Simulation summary

[rVV10] Ti3Se2 [I4/mmm, No. 139], two-dimensional (2D) nanosheet, 2 layers: DOS near E_F (about ±0.2 eV) = 0.522 states/eV per atom
[r2SCAN] Y4N3 [R-3m, No. 166], (11-20) face, 5.2 Å film: DOS near E_F (about ±0.2 eV) = 0.677 states/eV per atom
[rev-vdW-DF2] Sc4Ir7Ge6 [Im-3m, No. 229], La atom occupying a Sc lattice site, 1 in 8: DOS near E_F (about ±0.4 eV) = 0.411 states/eV per atom
[SCAN] ordered Ga0.4Al0.6P [Cm, No. 8]: strong optical absorption onset E_onset at 10 μm⁻¹ = 3.400 eV, optical reflectance for 589 nm light = 27.15 %, real part of the complex refractive index at 589 nm = 3.176, extinction coefficient κ (λ = 589 nm) = 0.000, real part of the complex refractive index at 193 nm = 1.589, extinction coefficient κ (λ = 193 nm) = 3.037
[MS0] TiMo2Se2Te4 [P3m1], neutral Mo vacancy (site 2 of 2), 36-atom cell (remark: doubtful: the moment doesn't fit the electron count, so bands are partly filled on this k-mesh): total spin moment per cell = 0.569 μ_B, largest single-site spin moment (m_max) = 0.085 μ_B
[r2SCAN+D3(BJ)-ATM] Ta4GaAlC2 [P-6m2, No. 187], (11-20) face, 7.7 Å film: E_surf = 3.11 J m⁻²
[HSE06] LaPtGa2Al [Imm2, No. 44], (100) face, 4.3 Å film (remark: doubtful: it includes the strain energy of another functional's geometry): E_surf = 1.37 J m⁻²
[r2SCAN] ZrSn2S5Se [Cm], sheet, 1 layer: CBM depth below vacuum = 5.54 eV
[BEEF-vdW] VMnFeGa [F-43m], (110) surface, 8.0 Å film (remark: doubtful): vacuum work function = 4.67 eV
[PBEsol] Hf2PtGa2 [C2/m, No. 12], Zr atom occupying a Hf lattice site (10-fold site), 1 in 12: substitution energy = -0.20 eV
[r2SCAN+D3(BJ)] MgCd2ZnO4 [Cm, No. 8], neutral vacant Zn site (site 1 of 2), 32-atom cell: total spin moment per cell = 1.999 μ_B, largest single-site spin moment (m_max) = 0.623 μ_B
[HSE06] In2Al4N3P3 [P3m1, No. 156], neutral vacant N site (site 2 of 3), 48-atom cell (remark: doubtful): total spin moment per cell = 1 μ_B
[PBEsol] Sr3Pt [P312, No. 149], La atom occupying a Sr lattice site, 1 in 18: DOS near E_F (about ±0.4 eV) = 0.658 states/eV per atom
[HSE06] Y2PTe [P6_3/mmc, No. 194], Dy atom occupying an Y lattice site, 1 in 16: DOS near E_F (about ±0.4 eV) = 0.338 states/eV per atom, spin polarization P close to the Fermi level = 0.21 %, total spin moment per cell = 5.176 μ_B, largest single-site spin moment (m_max) = 5.045 μ_B
[r2SCAN+rVV10] PbBi2S4 [R-3m], neutral Bi vacancy, 28-atom cell: average outward displacement of the defect's nearest neighbors = 0.139 Å, maximum atomic displacement in the host lattice = 0.284 Å
[LDA] Y2PdCuAl4 [Amm2, No. 38], Au atom occupying a Cu lattice site, 1 in 4 (remark: doubtful: it includes the strain energy of another functional's geometry): substitution energy = -1.09 eV